First-principles data

Within DD-PBE0 on HSE06 geometries, an O vacancy in monoclinic HfO<sub>2</sub> (q = -1, S = 1/2, 4-fold coordinated O site with a mean Hf–O distance of 2.20 Å, approximate C1 symmetry) is found to have a total spin-up minus spin-down population of the Hf atoms of 0.69 electrons and a total spin-up minus spin-down population of the O atoms of 0.30 electrons.
N on O's site next to a vacancy of O in HfSiO4 [I41/amd] (charge +2, spin 1/2, about Cs symmetry) was studied in r2SCAN on HSE06 geometries, where its total spin-up minus spin-down population of the Hf atoms equals -0.02 electrons, its total spin-up minus spin-down population of the N atoms equals 0.85 electrons, its total spin-up minus spin-down population of the O atoms equals 0.16 electrons and its total spin-up minus spin-down population of the Si atoms equals 0.01 electrons.
Within PBEsol on HSE06 geometries, an O vacancy in ordered Hf<sub>0.5</sub>Zr<sub>0.5</sub>O<sub>2</sub> [Pc] (ferroelectric orthorhombic phase with alternating (001) planes of Hf and Zr, q = -1, S = 1/2, at the O site neighboring 2 Hf and 2 Zr at 2.19 Å on average, near-C1 symmetry) is found to have a total spin-up minus spin-down population of the Hf atoms of 0.22 electrons, a total spin-up minus spin-down population of the O atoms of 0.28 electrons and a total spin-up minus spin-down population of the Zr atoms of 0.50 electrons.
A Hf interstitial defect in c-Si (defect charge 0, total spin 1, approximate point group C3v) was studied in r2SCAN on HSE06 geometries (remark: the ground state is unsure; sensitive to the k-mesh), where its total spin-up minus spin-down population of the Hf atoms equals 0.46 electrons and its total spin-up minus spin-down population of the Si atoms equals 1.54 electrons.